DFT results

We ran PBE0-D3(BJ)//ωB97X-D3(BJ) on gaseous InBr (name: indium monobromide) (remark: not checked against measurements) and found that its vertical ionization energy is 9.15 eV, its adiabatic ionization energy (AIE) is 9.14 eV, its electron affinity (vertical) is 0.48 eV, its EA (adiabatic) is 0.60 eV and its anion vertical electron detachment energy (VEDE) is 0.65 eV.
We ran r2SCAN+rVV10 on one Kr atom in glassy HfO2 (at the saddle point of the hop through one cell's limiting aperture, centered 1.18 Å from the closest atom of the undeformed glass, nearest contact Kr–O 2.43 Å) (remark: a learned potential made the glass; bonds of the glass change; the gas only turns or shifts at the saddle; the barrier is only a lower bound for its path; a lower path may be missing) and found that its harmonic vibrational frequency of the guest's highest mode with the glass atoms frozen is 260 cm-1 and its 2nd highest harmonic frequency of the guest (host atoms fixed) is 180 cm-1.
When the gas-phase ligand exchange Pt(CH3)2(cod) + AlCl3 → Pt(CH3)(cod)Cl + Al(CH3)Cl2 (cod: 1,5-cyclooctadiene) is calculated with PBE0-D3(BJ)//ωB97X-D3(BJ) (remark: not checked against measurements), the heat of reaction ΔH at 298 K is 12.8 kJ mol⁻¹.
We ran DFT (r2SCAN) on an In atom (bonded to 6 O at 2.05 to 2.38 Å) in amorphous In-Ga-Zn-O (In:Ga:Zn = 2:1:3) (defect-free quenched configuration #1) (remark: such values missed their lab check, which had only other elements; a learned potential made the glass; the sign means little, as η is near 1) and found that its ¹¹⁵In quadrupolar coupling constant C_Q is -304 MHz and its electric field gradient asymmetry parameter is 0.94.
When the reaction [C2HN3]H* + RuO4 → [C2HN3]ORuO2(OH)* at a full inhibitor layer of 1,2,4-triazole (bound by triazole + OH* → C2H2N3* + H2O; 3.4 per nm²) on amorphous SiO2 with 4.1 OH/nm² (surface cell area 1.45 nm², p = 10 Pa) is calculated with transition-state theory on rev-vdW-DF2//r2SCAN+rVV10 (remark: not checked against measurements; one patch of a glass that a learned potential made; the slab has a lower form; with estimated vibrations), the log10 of net reaction events per site per second at 150 °C, disregarding competing reactions is -7.9, the log10 of net reaction events per site per second at 250 °C, disregarding competing reactions is -6.3 and the log10 of net reaction events per site per second at 350 °C, disregarding competing reactions is -5.3.
When a H dopant on a Te site in hexagonal MoTe2 is calculated with DD-RSH-CAM (remark: this method missed its lab check on levels), the E_ZPL (hole capture, initial charge -1) is 0.66 eV, the relaxation energy E_rel (hole capture, initial charge -1) is 0.12 eV, the average phonon energy ⟨ħω⟩ for hole trapping at a defect of charge -1 is 26 meV, the S (Huang–Rhys, lower bound) for h⁺ capture at q = -1 is 4.6, the classical barrier for nonradiative hole capture in charge state -1 is 0.60 eV and the emission peak energy for radiative hole capture in charge state -1 is 0.54 eV.
We ran optB88-vdW//rev-vdW-DF2 on the reaction Mo(HN(CH3)2)(N(CH3)2)N* → Mo(N(CH3)2)N* + HN(CH3)2* on Mo/N-terminated β-Mo2N(001) (remark: the same calculation in rev-vdW-DF2 missed its lab check) and found that its forward barrier E_a,fwd, referenced to the adsorbed reactant is 1.05 eV.
We ran DFT (r2SCAN) on the S_Si substitutional defect at the (101) twin boundary of MnP-type NiSi (solute coverage 0.99 atoms/nm²) (remark: not checked against measurements; a lower structure may exist) and found that its lowest segregation energy relative to the same kind of site in bulk NiSi (negative if bound) is -0.32 eV.
When an O atom (bonded to 1 Si at 1.60 Å and 1 Mo at 1.95 Å with an angle of 151°; 2.0 Å into the amorphous SiO2 from the electrode's outer plane) in a stack of amorphous SiO2 between Mo(110) electrodes with 1.8 more O per nm² is calculated with LAK ΔSCF on r2SCAN geometries (remark: atoms' shifts narrowly missed their lab check; one small model of the interface; the stack has a lower, rebuilt form; the shift's zero is unsure by a few tenths of an eV), the O 1s binding energy shift relative to the average in amorphous SiO2 at 3 to 5.5 Å from the metal is -2.01 eV.
When the reaction CF2BrI(g) + e⁻ → CFBrI⁺(g) + F⁻(g) + e⁻ is calculated with B2GP-PLYP-D3(BJ)//ωB97X-D3(BJ) (remark: not checked against measurements), the thermochemical reaction threshold ΔE(0 K) is 9.09 eV.
We ran DD-r2SCAN on Co on Hf's site in HfZrO4 (space group Pc) (an ordered alloy, in its lowest form at each charge) (remark: the supercell may bias an open shell's anisotropy; not checked against measurements) and found that its lowest diagonal component of the elastic dipole tensor in its principal axes, for charge state -3 and a Fermi level at the valence band edge (positive if it swells the crystal) is 2.0 eV, its second-largest principal value of the elastic dipole tensor P_ij at q = -3 with the Fermi level at the valence band edge (positive sign for expansion) is 10.9 eV and its largest principal elastic dipole component, q = -3, Fermi level referenced to and set at the VBM (positive sign for lattice dilation) is 14.5 eV.
We ran transition-state theory on ωB97M-V//r2SCAN+rVV10 on the reaction AsH3(g) + CH3* → AsH2* + CH4(g) (exchange with a surface group; the molecule's H atom bonds to the surface group's C atom, and the rest of the molecule stays on the surface) at a surface Ga atom at the trench's edge on otherwise clean GaAs(001)-β2(2×4) surface (H bonded to a neighbouring As, A = 2.55 nm² per cell) (remark: not checked against measurements) and found that its lg(r/s⁻¹) per free surface site, gas → TS, 1 Torr, 400 °C is -5.5, its lg(r/s⁻¹) per free surface site, gas → TS, 1 Torr, 550 °C is -4.1, its lg(r/s⁻¹) per free surface site, gas → TS, 1 Torr, 700 °C is -3.1, its log₁₀ of the first-order rate constant for reaction from the adsorbed state, in s⁻¹, at 400 °C is 0.0, its log₁₀ of the first-order rate constant for reaction from the adsorbed state, in s⁻¹, at 550 °C is 2.1 and its log₁₀ of the first-order rate constant for reaction from the adsorbed state, in s⁻¹, at 700 °C is 3.7.
We ran r2SCAN+rVV10//rev-vdW-DF2 on CH3CH2CH2CH3(ads) → CH3CH2CH2CH2(ads) + H(ads) on the Ni(111) surface (remark: not checked against measurements) and found that its Δ_rE for separately adsorbed species is 0.03 eV.
When gaseous Si(SiH3)F3 (name: trifluoro(silyl)silane) is calculated with PBE0-D3(BJ)//ωB97X-D3(BJ) (remark: not checked against measurements; the ion is at best metastable), the EA (adiabatic) is 0.10 eV and the anion vertical electron detachment energy (VEDE) is 1.54 eV.
When a dangling bond on a twofold-coordinated N atom (two Si neighbors) close to the SiO2/Si3N4 interface (2.9 Å deep in a-Si3N4, measured from interface 2) is calculated with hybrid DFT (HSE06) (remark: one site in one model; this method missed its lab check), the (0/-1) charge transition level above the VBM of amorphous Si3N4 is 1.34 eV.
When one NO molecule in BPSG with an atomic ratio B:P:Si = 3:2:14 (modeled as Si28B6P4O75) (at one cell's bottleneck, in a ring of 5 Si, 1 B, 1 P and 7 O atoms, centred 2.21 Å from the nearest atom of the undisturbed glass, closest contact N to B 2.52 Å) is calculated with r2SCAN+rVV10 (remark: the glass is a bond-switching model; the search can miss sites where the gas takes an electron or reacts), the hop length is 3.1 Å, the maximum displacement of any glass atom between the initial and final states of the hop is 0.4 Å, the activation energy for that single hop out of the shallower well (coarser computational settings) is 0.01 eV and the single-jump E_a from the more stable side (coarser settings) is 0.67 eV.
We ran scalar-relativistic Hartree-Fock on the isolated neutral Si–Y diatomic system (lowest state found, E(AB) − E(A) − E(B)) (remark: not checked against measurements) and found that its interatomic potential at 0.5 Å is 1108.6 eV, its interatomic potential at 0.6 Å is 623.3 eV, its interatomic potential at 0.7 Å is 381.8 eV, its interatomic potential at 0.8 Å is 251.1 eV, its interatomic potential at 0.9 Å is 171.8 eV and its interatomic potential at 1 Å is 117.5 eV.
We ran transition-state theory on r2SCAN+rVV10 on tricarbonyl(trimethylenemethane)ruthenium adsorbed on a full inhibitor layer of acetylacetone (enol) (bound by Hacac → C5H7O2* + ½ H2; 2.5 per nm²), less one molecule per cell, on clean Ru(0001) (1.57 nm² surface unit cell) (remark: not checked against measurements; it binds more strongly between the inhibitors; with estimated vibrations) and found that its Arrhenius activation energy for molecular desorption (250 °C) is 0.68 eV, its log10 of the attempt frequency for molecular desorption in s⁻¹ at 250 °C is 17.6, its lg(k_des/s⁻¹), molecular desorption, T = 150 °C is 9.4, its lg(k_des/s⁻¹), molecular desorption, T = 250 °C is 11.0 and its lg(k_des/s⁻¹), molecular desorption, T = 350 °C is 12.0.
When the gas-phase abstraction Al(C2H5)3 + CH3 → Al(CH3CH)(C2H5)2 + CH4 is calculated with transition-state theory with Eckart tunneling on PW6B95-D3(BJ)//ωB97X-D3(BJ), the common logarithm of the high-pressure limiting rate coefficient in cm³ molecule⁻¹ s⁻¹ at 100 °C is -15.6, the common logarithm of the high-pressure limiting rate coefficient in cm³ molecule⁻¹ s⁻¹ at 200 °C is -15.0, the common logarithm of the high-pressure limiting rate coefficient in cm³ molecule⁻¹ s⁻¹ at 300 °C is -14.6 and the common logarithm of the high-pressure limiting rate coefficient in cm³ molecule⁻¹ s⁻¹ at 400 °C is -14.2.
When free-standing 2H-WS2 monolayer with an C interstitial inside the layer is calculated with rev-vdW-DF2 (remark: the same atoms are lower as another defect; not checked against measurements), the binding energy of the free neutral atom to the sheet (positive if bound) is 3.04 eV.
When a vacancy of O in α-Al2O3 (space group R-3c) (net spin 1 μB at charge -1 and 0 μB at charge -2) is calculated with DD-r2SCAN (remark: one charge is never the lowest (negative U); a lower electronic state was found; such values missed their lab check), the structural relaxation energy of the q = -1 state from the atomic positions of the q = -2 state is 1.60 eV, the HR factor, q = -1, starting at the q = -2 geometry is 30, the effective mode energy in charge state -1, one-dimensional -1/-2 configuration coordinate is 46 meV, the structural relaxation energy of the q = -2 state from the atomic positions of the q = -1 state is 1.53 eV, the HR factor, q = -2, starting at the q = -1 geometry is 28 and the effective mode energy in charge state -2, one-dimensional -1/-2 configuration coordinate is 46 meV.
When V_O in a TiN(001)/m-HfO2(010)/TiN(001) stack (distance to the outermost electrode plane 7.2 Å, interface 2, in HfO2 (monoclinic), coordination 3 Hf, sheet density 9.4×10¹³ cm⁻²) is calculated with LAK (remark: one site in one model; not checked against measurements), the defect formation energy for electrons exchanged with the electrode Fermi level, with respect to O2 molecules is 6.79 eV, the E(O in the electrode on an inner N site, that N displaced towards or into the interface) − E(O at this site) is 7.06 eV, the O scavenging energy with this site's O substituting at an already empty N site in the electrode (negative = energy gain) is 2.35 eV and the relocation energy of oxygen from this site to the nearest interface (negative if favorable) is 1.28 eV.
When an O atom (bonded to 3 Ga and 1 Zn; to 2 Ga and 1 Zn without the defect; 3.16 Å from the defect) at an O vacancy holding one H (charge +1; as H on metal; the missing O was bonded to 1 In and 2 Ga; nearest metals Ga at 1.8 Å, In at 2.1 Å, Ga at 2.8 Å, Ga at 3.2 Å and Ga at 3.2 Å) in amorphous In-Ga-Zn-O (In:Ga:Zn = 1:3:2) is calculated with DFT (r2SCAN) (remark: not checked against measurements; a learned potential made the glass; without the cell's charged background, about 0.2 eV higher per unit of positive charge; with the core hole its sign may differ), the O 1s BE shift (initial state only) vs. mean O BE of the defect-free film is 0.18 eV and the initial-state O 1s core-level binding energy shift relative to the same atom in the defect-free structure is -0.13 eV.
When the process e⁻ + SnH3(CF3) → SnH3 + CF3⁻ (dissociative attachment, gas phase) is calculated with B2GP-PLYP-D3(BJ)//ωB97X-D3(BJ) (remark: not checked against measurements), the thermochemical reaction threshold ΔE(0 K) is 1.15 eV.
When TiF4/W(110), clean surface (molecularly adsorbed at 0.88 per nm²) is calculated with rev-vdW-DF2 (remark: the same calculation in r2SCAN+rVV10 missed its lab check), the binding energy to the surface (negative if bound) is -1.84 eV.
We ran r2SCAN on HSE06 geometries on a N dopant on an O site in InGaZnO4 (space group P2/m, #10) (Ga and Zn ordered in rows, charge 0, spin 1/2, on the O site with 2 Ga and 2 Zn at a mean 2.03 Å, about Cs symmetry, nucleus: Ga with 4 O at 1.87 to 2.20 Å and 1 N at 1.92 Å, 1.92 Å from the atom with the most spin, mean of 2 alike) (remark: the isotropic part lacks core polarization; in a test radical the isotropic part was over 25% off the all-electron value) and found that its ⁶⁹Ga isotropic hyperfine coupling is -126 MHz and its Ga-69 dipolar hyperfine constant A_dip (A∥ = A_iso + 2A_dip) is 1.69 MHz.
We ran ωB97M-V//ωB97X-D3(BJ) on the ligand redistribution WF6(g) + Al(C2H5)3(g) → W(C2H5)F5(g) + Al(C2H5)2F(g) and found that its ratio of the Eckart tunneling-corrected to the uncorrected rate constant for the highest TS at 100 °C is 1, its ratio of the Eckart tunneling-corrected to the uncorrected rate constant for the highest TS at 200 °C is 1, its ratio of the Eckart tunneling-corrected to the uncorrected rate constant for the highest TS at 300 °C is 1 and its ratio of the Eckart tunneling-corrected to the uncorrected rate constant for the highest TS at 400 °C is 1.
We ran PBEsol on rescaled r2SCAN geometries on a free-standing 0.65 nm diameter [100] nanowire of Al3Sc (space group Pm-3m, #221) (8-atom Al6Sc2 repeat unit) and found that its density of states at the Fermi level is 0.731 states/(eV atom).
When an excess chlorine atom in a-TaN (mean across supercells, quantum tunneling not included) is calculated with RPBE + harmonic transition-state theory on rescaled r2SCAN geometries and vibrations (remark: not checked against measurements; an unconverged hop may be higher; a most stable site has a host atom moved to another place, and a lower one may have been missed; the glass itself settled at a site, which makes this unsure; the glass itself settled at a saddle, which makes this unsure; mostly host atoms move at a saddle, so the prefactor is poor; leaves out a cell with no converged saddle; for H in metallic glasses such barriers are mostly above the measured ones; a learned potential made the glass; may be off by several orders of magnitude), the log10 diffusivity (m²/s, 25 °C) is -79.2, the log10 diffusivity (m²/s, 100 °C) is -64.7 and the log10 diffusivity (m²/s, 400 °C) is -38.9.
We ran transition-state theory on r2SCAN+rVV10 on tricarbonyl(trimethylenemethane)ruthenium adsorbed on a full inhibitor layer of 3-hexyne (bound by hexyne + H* → C6H11*; 2.7 per nm²), less one molecule per cell, on a-MoO3 surface (4.1 OH nm⁻²) representing the native oxide of molybdenum (surface cell area 1.46 nm², p = 10 Pa) (remark: not checked against measurements; one patch of a glass that a learned potential made; with estimated vibrations) and found that its log10 of the equilibrium fractional coverage by the intact molecule at 250 °C, ignoring reactions is -6.8.
We ran DD-RSH-CAM on an In dopant on a Nb site in B-Nb2O5 (space group C2/c, #15) (remark: a further charge may be stable) and found that its highest stable defect charge state is 0.00 e and its lower limit of the stable charge states is -2 e.
We ran hybrid DFT (HSE06) on Si on Al's site in a stack of amorphous Al2O3 between W(110) electrodes with 6.2 more O per nm² (3.1 Å from the electrode's outer plane at interface 1, in the amorphous Al2O3, at a site bonded to 4 O, 8.8×10¹³ per cm²) (remark: one site in one model; only its sign was checked against measurements) and found that its electron injection barrier shift (positive = EWF increase) is -0.21 eV.